DFT results

[r2SCAN] tetragonal ErBi2O4Br in P4/mmm, No. 123: highest mode slope = 4.5 cm-1/GPa, highest mode Gruneisen parameter = 0.55, least Gruneisen parameter of modes from 50 cm-1 = 0.33, bulk modulus = 68 GPa